Computed values

O4 Sb1 V1 (space group I4_1md) | r2SCAN+U and HSE06 | elastic constant (C11): 464 GPa | elastic constant (C12): 15.3 GPa | elastic constant (C13): 143 GPa | elastic constant (C33): 442 GPa | elastic constant (C44): 105 GPa | elastic constant (C66): 48.4 GPa
Ag2 Cd1 S3 Se1 Si1 (space group Cm) | r²SCAN | strongest Raman line: 337 cm-1 | strongest Raman line percent of area: 20 | strongest Raman line efficiency: 750 ×10⁻⁹ per cm per sr | total Raman efficiency: 3700 ×10⁻⁹ per cm per sr | mean electronic permittivity: 6.16